Co2ZrSi2 [I4/mmm], +3% uniaxial strain along [001] | DFT (PBEsol) | cell parameter a 3.680 angstrom | unit cell dimension c 9.896 angstrom | crystal density 6.572 g/cm^3 | average nearest-neighbor distance ⟨d$_{NN}$⟩ 2.364 angstrom | smallest first-neighbour distance of zirconium 2.865 angstrom | largest Zr–ligand distance in the first coordination shell 3.083 angstrom
hexagonal LaCl$_{3}$, +1.2% biaxial strain in the (0001) plane | revPBE+D3(BJ) | V/N 26.3 Å^3/atom